Computed values

RPBE//r2SCAN+rVV10 run on otherwise H-covered Si(001)-2×1 with rebonded SB steps, reaction SiHCl3(g) → SiCl3* + H* (dissociative adsorption) at two neighbouring rebonded atoms at a step's foot (bare Si and bare Si), 4.73 nm² cell (remark: not checked against measurements) finished: adsorption energy of the reactant before it reacts (negative values mean binding) = 0.18 eV, reaction energy ΔE, separated reactants → product = -1.96 eV
RPBE//r2SCAN+rVV10 run on amorphous SiO2 with 4.1 OH per nm², etch step (*O)SiF3 + NH3(g) → *OH + SiF3(NH2)(g) (NH3 breaking the last Si-O back bond; once the site has reacted with 2 HF), at the Si that starts bonded to F at 1.56, F at 1.57, F at 1.57 and O at 1.60 Å, whose 1.60 Å bond breaks, 1.45 nm² cell (remark: not checked against measurements; one patch of a glass that a learned potential made; one site of one small amorphous model; the surface is metastable, as it has a lower form) finished: ΔE_ads prior to reaction (< 0 when bound) = -0.43 eV, ΔE (separated reactants → separated products) = 0.25 eV, reaction energy from separated reactants to adsorbed products = 0.16 eV, energy required to desorb the volatile reaction product = 0.09 eV